First-principles data

r2SCAN gives a Zn atom (bonded to 4 O; 1.86 Å from the defect) at an O vacancy (charge +2; the missing O was bonded to 4 Zn; nearest metals Zn at 1.9 Å, Zn at 2.0 Å, Zn at 2.1 Å, Zn at 2.9 Å and Zn at 3.3 Å) in In-Zn-O in the amorphous phase (In:Zn at. ratio 1:5) (remark: such values missed their lab check; a learned potential made the glass) a ⁶⁷Zn NMR quadrupolar coupling parameter C_Q of 14.8 MHz and an asymmetry parameter of the nuclear quadrupole interaction of 0.61.
r²SCAN+rVV10 predicts that (0001) cleavage of molybdenum diselenide (MoSe2) (P63/mmc) (2H polytype, cleavage across the 3.24 Å gap between adjacent Se planes) has a tensile stress across the cleavage plane when rigidly opened by 1.05 Å of 1.52 GPa, a tensile stress across the cleavage plane when rigidly opened by 1.4 Å of 1.24 GPa, a tensile stress across the cleavage plane when rigidly opened by 1.9 Å of 0.87 GPa, a tensile stress across the cleavage plane when rigidly opened by 2.6 Å of 0.51 GPa and a tensile stress across the cleavage plane when rigidly opened by 3.6 Å of 0.26 GPa.
TASK on r²SCAN geometries gives α-Ga2O3 (R-3c) doped with Ti on 1.56% of the Ga sites (6.5×10²⁰ cm⁻³) (periodic array of neutral dopants, undoped r2SCAN lattice, site symmetry 1, no SOC) (remark: not checked against measurements; another form is close in energy, and other methods may prefer it) a mean energy of the second-lowest minority-spin Ti d level in the conduction band relative to the VBM of 7.05 eV, an E_bottom of the second-lowest minority-spin Ti d level in the CB measured from the VBM of 7.04 eV, a top of the second-lowest minority-spin Ti d state within the conduction band, measured from the VBM of 7.06 eV, a filling of the second-lowest minority-channel Ti d resonance in the conduction band of 0.0 % and a fraction on Ti of the second-lowest minority-spin Ti d level in the conduction band of 79 %.
optB88-vdW//rev-vdW-DF2 gives the cyclo-CH2CH2CH2CH2CH2CH2CH2CH adsorption structure on Ir(100) (remark: the same calculation in rev-vdW-DF2 missed its lab check) a ΔE_form (ref. CH4(g) and H2(g)) of 4.87 eV.
HSE06 gives Cr on B's site in BN (F-43m) (charge -1, spin 2, about Cs symmetry, nucleus: N with 3 B at 1.49 to 1.51 Å and 1 Cr at 1.86 Å, 1.86 Å from the atom with the most spin, mean of 2 alike) an isotropic part of the nitrogen-14 hyperfine tensor of -2.03 MHz, a ¹⁴N dipolar HFCC A_dip (A∥ = A_iso + 2A_dip) of 0.57 MHz, an e²Qq/h (¹⁴N) of -2.88 MHz, a nuclear quadrupole coupling asymmetry η of 0.13, a Voronoi spin population of the atom of 0.064 electrons and an integrated s spin density inside the atomic PAW sphere of -0.003 electrons.
HSE06-D3(BJ)//r²SCAN+rVV10 gives the reaction SiH4(g) → SiH3* + H* (dissociative adsorption; SiH3 goes to the In atom and H to the N atom) at two top atoms that face each other across a trough (bare In and bare N) on clean InN(10-10) (1.61 nm² cell) (remark: not checked against measurements; other bonds change too; the product isn't quite the equation's) a product energy referenced to the separated reactants of -1.20 eV.
BEEF-vdW on rescaled rev-vdW-DF2 geometries gives subsurface interstitial H under the ferromagnetic Co(0001) surface (the most weakly bound atom of an adsorbed layer of 10.5 H atoms/nm² (5 per cell), with the others left on the surface, most stable site 2.15 to 4.3 Å deep) (remark: the same calculation in rev-vdW-DF2 missed its lab check on pure metals) a relative energy (on-surface hydrogen taken as zero) of 0.58 eV.
r²SCAN+rVV10 gives a t-Hf0.5Zr0.5O2 (101) slab in vacuum (P42/nmc, 6 cation layers) (indexed on a 3.6 × 3.6 × 5.2 Å cell, Hf and Zr in alternate planes, with 2 H2O taken up on each face, doped with 1 Ti for Hf per 45 Å² cell, dopants in the outermost cation layer at the face with the higher vacuum level before doping) (remark: not checked against measurements; sensitive to the arrangement of H) a doping-induced change in the work function difference between faces (initially higher vacuum-level face minus initially lower) of -0.10 eV.
PBEsol ΔSCF on r²SCAN+rVV10 geometries gives a C atom (in C5HF6O2; bonded to H and 2 C) of reacted hexafluoroacetylacetone (enol) (split into C5HF6O2 (on Cu) and H (on O)) on clean (111)-oriented Cu2O surface (coverage = 0.81/nm2) (remark: not checked against measurements; another termination may be more stable; the surface is metastable, as it has a lower form; includes a rearrangement of the slab; other products may be lower; less sure, as electrons probably drifted into a level that the hole pulls down) a C 1s core-electron binding energy shift (ΔCEBE) relative to C bonded to H and 2 C in the free Hhfac molecule of -2.06 eV.
optB88-vdW on rev-vdW-DF2 geometries gives an ordered monolayer of the carboxylic acid C7H5F9O2 (R-COOH → RCOO* + ½ H2, R = 1H,1H,2H,2H-perfluorohexyl) on bare Ni(111) (3.21 molecules per nm², 1 per cell) (remark: not checked against measurements; uncertain by about 0.2 μB) a FM slab spin moment difference, coated minus uncoated of 0.1 μB per molecule.
r²SCAN+rVV10 gives the reaction O-H* + SnMe(NMe2)3 → O-SnMe(NMe2)2* + HNMe2 (first ligand exchange) on hydroxylated (111) surface of bixbyite-type In2O3, bearing 3.4 bridging OH groups per square nanometre (lateral cell area of 1.78 nm²) (remark: this method missed its lab check on barriers; a barrierless path may exist; the path ends above the lowest product, and the step's own rise may be far lower; the saddle may be that of another motion) an overall reaction barrier, maximum energy rise from any state to a subsequent state, including product desorption of 0.96 eV.
r²SCAN on HSE06 geometries predicts that the Ti–H complex (Ti_{Hf}–H_{i}) in HZO (HfZrO4) (Pc) (polar orthorhombic phase, Hf and Zr in alternate (001) planes, charge -3, spin 1, about C1 symmetry, nucleus: O with 1 Hf at 2.00 Å, 1 Zr at 2.08 Å and 1 Ti at 2.22 Å, 2.22 Å from the atom with the most spin) (remark: in a test radical the isotropic part was over 25% off the all-electron value) has a ¹⁷O Fermi contact term of -0.69 MHz and a ¹⁷O dipolar hyperfine coupling T (A∥ = a_iso + 2T) of -0.70 MHz.
DD-PBE0 gives oxygen interstitial defect in a-In-Ga-O, In/Ga = 1/1 (where, in charge state 0, a peroxide bond joins an O lying 2.00 Å from Ga and 2.16 Å from In to an O lying 2.22, 2.34 and 2.53 Å from three In atoms) (remark: a learned potential made the glass; not checked against measurements, and a related check on crystals missed; a single hole may be bound too weakly; one site in one model; includes a lasting rearrangement of the glass) a charge-state transition level (1-/2-) under the CBM of 2.27 eV and a charge-state transition level (1-/2-) referenced to the VBM of 1.44 eV.
HSE06 gives the Al–Ge complex (Al_{La}–Ge_{La}) in A-lanthanum oxide (charge 0, spin 1/2, about C1 symmetry, nucleus: La with 7 O at 2.34 to 2.76 Å, 3.8 Å from the atom with the most spin, mean of 2 alike) (remark: this charge is never the stable one; the isotropic part lacks core polarization) a lanthanum-139 principal hyperfine constant closest to zero of 25.6 MHz, a middle eigenvalue of the ¹³⁹La hyperfine interaction tensor (ordered by absolute value) of 25.7 MHz and a lanthanum-139 principal hyperfine constant A_zz (largest in magnitude) of 31.9 MHz.
r²SCAN on r²SCAN+rVV10 geometries predicts that the reaction Al-O + NH3 → Al-NH2 + H-O of one molecule with one Al-O bond in Al3O3N (amorphous) (minimum from a search over such bonds) (remark: the same calculation in r2SCAN+rVV10 missed its lab check on reaction energies; a learned potential made the glass; the search is unsure in glasses with a metal; the attacked bond doesn't fully break) has an energy change on reaction, starting from the free gas and the gas-free glass (negative when favoured) of 0.36 eV.
PBEsol on HSE06 geometries predicts that the Al–Ti complex (Al_{Si}–Ti_{Hf}) in hafnium silicate (HfSiO4) (I41/amd) (charge 0, spin 1/2, about Cs symmetry, nucleus: Ti with 8 O at 1.93 to 2.31 Å, part of the defect, 2.12 Å from the atom with the most spin) (remark: not checked against measurements) has a nuclear quadrupole coupling constant C_Q of ⁴⁷Ti of 28.4 MHz.
r²SCAN ΔSCF on r²SCAN+rVV10 geometries gives a surface Ta atom (bonded to H and 3 N, and to O and C of the adsorbate; level with the adsorbate-free surface's top heavy atom) beside reacted acetic acid (split into C2H3O (on Ta), O (on Ta) and H (on Ta)) on bare θ-TaN(0001), ending in Ta (coverage 1.12 per nm²) (remark: its lab check passed, but had no case like this; the surface is metastable, as it has a lower form; its calibration, in a metal, may not carry over; other products may be lower) a Ta 4f7/2 binding energy (referenced to the Fermi level, calibrated to one measured line) of 23.04 eV.
r2SCAN gives GaN:Ti (P63mc, [Ti] = 2.7×10²¹ cm⁻³, 6.25% of Ga sites) (periodic array of neutral dopants, at the undoped r2SCAN lattice, site symmetry m) (remark: not checked against measurements; another form is close in energy, and other methods may prefer it) a mean Ti nearest-neighbour bond length of 1.985 Å, a minimum nearest-neighbour distance of Ti of 1.959 Å, a longest bond length around Ti of 2.018 Å, a displacement Δr of Ti relative to the host lattice site of 0.05 Å, a net magnetisation per impurity atom of 0.86 μ_B and a mean bond distance between the atom to be replaced and its first neighbours in the perfect host crystal of 1.948 Å.
rev-vdW-DF2 gives the reaction Al(hfac)I2* → AlI2* + hfac* on Al/Cu-terminated θ-CuAl2(101) (hfac: hexafluoroacetylacetonate) (remark: this method missed its lab check; DFT didn't follow the whole path) a transition-state energy relative to the adsorbed reactant of 0.62 eV and a TS energy vs. gas-phase reactant of -1.25 eV.
collision-limit rate theory on ωB97M-V//ωB97X-D3(BJ) gives the gas-phase reaction Sn(NH2)Cl + NH3 → Sn(NH2)2 + HCl (remark: this method missed its lab check on rates; no saddle was found, and the real rate may be far lower) a log₁₀ of the upper-bound fraction of reactive collisions at 100 °C (infinite-pressure limit) of -14.5, a log₁₀ of the upper-bound fraction of reactive collisions at 200 °C (infinite-pressure limit) of -11.5, a log₁₀ of the upper-bound fraction of reactive collisions at 300 °C (infinite-pressure limit) of -9.5 and a log₁₀ of the upper-bound fraction of reactive collisions at 400 °C (infinite-pressure limit) of -8.1.
r2SCAN gives Ge on Y's site next to interstitial H in cubic Y2O3 (Ia-3) (charge +2, on the Y site with 6 O at 2.25 to 2.33 Å) (remark: such values missed their lab check) an oxygen 1s initial-state chemical shift in binding energy, referenced to the perfect lattice, for the atom with the 2nd highest value among 3 distinct kinds lying 3.8 Å from the centre of the defect of 0.50 eV, an initial-state O 1s ΔBE referenced to the defect-free host (1 atom, distance to defect center 3.8 Å, algebraic maximum over 3 nonequivalent sites at that distance) of 1.58 eV and an O 1s XPS binding energy shift from the pristine host (initial-state approximation, one atom 3.9 Å away from the defect center) of 0.53 eV.
r2SCAN gives an O atom (bonded to 4 Zn; 3.06 Å from the defect) at an O vacancy holding two H (charge 0; as two H on metals; the missing O was bonded to 1 In and 3 Zn; nearest metals Zn at 1.9 Å, Zn at 2.0 Å, In at 2.1 Å, Zn at 2.7 Å and Zn at 2.9 Å) in amorphous In-Zn oxide (In:Zn = 1:2) (remark: not checked against measurements; a learned potential made the glass; with the core hole its sign may differ) an initial-state O 1s binding energy relative to the average for oxygen in the defect-free film of 0.42 eV and a change in the atom's initial-state O 1s binding energy on introducing the defect of 0.04 eV.
r2SCAN gives an In atom (bonded to 5 O; to 6 O without the defect; 3.79 Å from the defect) at interstitial H (charge +1; as a hydroxyl; nearest metals Zn at 2.3 Å, Zn at 2.5 Å, In at 2.6 Å, In at 2.9 Å and Zn at 2.9 Å) in amorphous In-Zn oxide (In:Zn = 1:3) (remark: not checked against measurements; a learned potential made the glass; includes a lasting rearrangement of the glass; without the cell's charged background, about 0.2 eV higher per unit of positive charge; with the core hole its sign may differ) an initial-state In 1s binding energy relative to the average for indium in the defect-free film of -0.10 eV and a change in the atom's initial-state In 1s binding energy on introducing the defect of -0.07 eV.
binary-encounter-Bethe (BEB) theory on G0W0 levels//ωB97X-D3(BJ) gives gaseous MgHCl (name: chlorohydridomagnesium) (remark: not checked against measurements) a 12 eV total electron ionisation (EI) cross-section of 0.279 Å², a 15 eV total electron ionisation (EI) cross-section of 1.67 Å², a 20 eV total electron ionisation (EI) cross-section of 3.60 Å², a 30 eV total electron ionisation (EI) cross-section of 5.73 Å², a 50 eV total electron ionisation (EI) cross-section of 6.96 Å² and a 70 eV total electron ionisation (EI) cross-section of 6.92 Å².